{"formula": "NiGe2", "sg": "Fm-3m, cubic", "xc": "AM05", "remark": "doubtful", "average DOS within approximately ±0.4 eV of the Fermi level [states/eV per atom]": 0.336}
{"formula": "In2B5N6P", "sg": "R3m, rhombohedral", "xc": "LDA", "formation energy per atom [eV/atom]": -0.36}
{"formula": "ordered Sc0.25In0.5Al0.25N", "sg": "P2/m, monoclinic", "xc": "LDA", "remark": "doubtful: it includes the strain energy of another functional's geometry", "formation energy per atom [eV/atom]": -1.06}
{"formula": "ordered Rb0.25K0.75NaS", "sg": "I4mm, tetragonal", "case": "sheared by +1.8% between the [100] and [001] axes", "xc": "HSE06", "calculated energy gap [eV]": 3.49}
{"formula": "IrPtSi2", "sg": "Pmc21", "xc": "PET-OMat-S (machine-learned potential)", "V/N [A^3/atom]": 14.9}
{"formula": "TiSi3C4", "sg": "Amm2, orthorhombic", "xc": "r²SCAN", "V/N [A^3/atom]": 11.0}
{"formula": "InPO4", "sg": "I-4", "xc": "GGA-PBEsol", "static dielectric constant ε0": 5.2}
{"formula": "K4H2ClBr", "sg": "P2/m", "xc": "HSE06", "min. optical phonon freq. at Γ (imag. as negative) [cm^-1]": 56.20}
{"formula": "SiGe5", "sg": "P-4m2, tetragonal", "xc": "r²SCAN", "V/N [A^3/atom]": 22.3}
{"formula": "NbMoS3Se", "sg": "P3m1, trigonal", "case": "+1.5% strain applied along the [11-20] axis", "xc": "r2SCAN+D3(BJ)", "calculated energy gap [eV]": 0.00}
{"formula": "In2GaP2As", "sg": "C2, monoclinic", "xc": "OFR2", "remark": "doubtful: it includes the strain energy of another functional's geometry", "ΔE_mix vs. C222 Ga3P2As and C222 In3P2As [meV atom⁻¹]": 12.49}
{"formula": "Sc2Fe3Ir", "sg": "R-3m, rhombohedral", "xc": "WC", "net spin moment [μB/atom]": 0.77}
{"formula": "MgSnO3", "sg": "P21/m, monoclinic", "case": "under biaxial strain of -3% in the (001) plane", "xc": "MVS", "calculated Eg (direct) [eV]": 2.536}
{"formula": "Y2NBr3", "sg": "C2/m, monoclinic", "xc": "PET-OMAD-S (machine-learned potential)", "V/N [A^3/atom]": 26.1}
{"formula": "LaNiRuGe2", "sg": "I-4m2, tetragonal", "xc": "r²SCAN", "ρλ figure of merit for c-axis transport [10⁻¹⁶ Ω m²]": 10.09}
{"formula": "Ga5Al3N7As", "sg": "P3m1, trigonal", "xc": "HSE06", "remark": "doubtful: it includes the strain energy of another functional's geometry", "formation energy per atom [eV/atom]": -0.69}
{"formula": "Cu2HgTiS4", "sg": "I-42m", "xc": "r²SCAN", "V/N [A^3/atom]": 20.2}
{"formula": "FeNi7", "sg": "Fm-3m, cubic", "xc": "HSE06", "min. optical phonon freq. at Γ (imag. as negative) [cm^-1]": 148.7}
{"formula": "GaAlBNAs2", "sg": "Cm, monoclinic", "xc": "N12", "average DOS within approximately ±0.4 eV of the Fermi level [states/eV per atom]": 0.073}
{"formula": "T′-phase La2CuO4", "case": "under biaxial strain of -1% in the (001) plane", "xc": "GGA-PBEsol", "average DOS within approximately ±0.2 eV of the Fermi level [states/eV per atom]": 0.112, "elastic strain energy [meV atom⁻¹]": 2.939, "mean biaxial stress (tension positive) [GPa]": -3.401}
{"formula": "Sr2Bi2O7", "sg": "Imma, orthorhombic", "case": "under biaxial strain of +1% in the (010) plane", "xc": "r2SCAN+D4", "elastic strain energy [meV atom⁻¹]": 1.864, "mean biaxial stress (tension positive) [GPa]": 1.968}
{"formula": "ordered Hf0.25Zr0.75Pb2", "sg": "Cm, monoclinic", "xc": "GGA-PBEsol", "V/N [A^3/atom]": 24.6}
{"formula": "ordered GeBiTe0.5Se2.5", "sg": "Cm, monoclinic", "xc": "rVV10", "V/N [A^3/atom]": 29.9}
{"formula": "RbAgTiF6", "sg": "P312, trigonal", "xc": "LDA", "remark": "doubtful", "electron effective mass m* [m0]": 3.19}